Calculated properties

TiNb3PS5 [P21] was studied in r2SCAN meta-GGA, where its density equals 4.77 g/cm³, its energy above competing phases equals 50 meV/atom, its cohesive energy equals 5.54 eV/atom and its states at Fermi level equals 0.13 per eV per atom.
Within r2SCAN+rVV10, the cerium scandium cadmium hydride CeScCdH7 [P4/nmm] (remark: the magnetic order is undecided) is found to have a largest atomic moment of 0.80 μB, a magnetisation of 0.00 T, a size of the spin polarisation at Fermi level of 0.00 % and a lead of parallel spins over the best other order of -1 meV per magnetic atom.
Within r2SCAN+U, InTiIrO5 [P-1] is found to have a density of 7.84 g/cm³ and an energy above competing phases of 110 meV/atom.
the nickel boride Ni3B2 [P4/mbm] was studied in r2SCAN meta-GGA, where its magnetic moment equals 0.0 μB per atom.
the sodium calcium manganese telluride NaCa6Mn7Te14 [P-3] was studied in r2SCAN meta-GGA, where its volume equals 28 Å³ per atom.
the calcium rhenium oxide Ca2ReO4 [Pbca] was studied in HSE06 hybrid DFT, where its theoretical band gap equals 2.8 eV.
the yttrium indium hafnium telluride YInHfTe5 [P1] was studied in r2SCAN+rVV10, where its volume equals 34 Å³ per atom.
Within r2SCAN meta-GGA, the (100) surface of Mn6AlGe [P4/mmm] is found to have a surface energy of 1.8 J/m².
the rhodium titanium sulfide RhTiS3 [P-1] (spin polarisation off) was studied in r2SCAN+rVV10, where its density equals 4.99 g/cm³, its cohesive energy equals 5.10 eV/atom and its states at Fermi level equals 0.289 per eV per atom.
Within r2SCAN meta-GGA, BaMn2PN [I4mm] is found to have a largest atomic moment of 3.33 μB, a magnetisation of 0.00 T and a lead of parallel spins over the best other order of -463.9 meV per magnetic atom.
the nickel molybdenum oxide Ni3MoO6 [R3] was studied in HSE06 hybrid DFT, where its theoretical least direct gap equals 2.66 eV.
the potassium gallium selenide KGaSe2 [C2/c] was studied in r2SCAN+rVV10, where its volume equals 29 Å³ per atom.
Experimentally, CaSO4 (anhydrite, Cmcm) has a bulk modulus of 56.1 GPa. Within r2SCAN meta-GGA, anhydrous calcium sulfate [Cm] is found to have a bulk modulus of 28 GPa.
Within r2SCAN meta-GGA, the calcium gallium arsenide Ca4Ga5As [Immm] is found to have a magnetic moment of 0.0 μB per atom.
Within SCAN, LaCrGa3 [Pm-3m] is found to have a magnetic moment of 0.2 μB per atom.
the beryllium indium oxide Be3In2O4 [P63/mmc] was studied in r2SCAN meta-GGA, where its density equals 3.88 g/cm³, its energy above competing phases equals 228 meV/atom and its cohesive energy equals 5.16 eV/atom.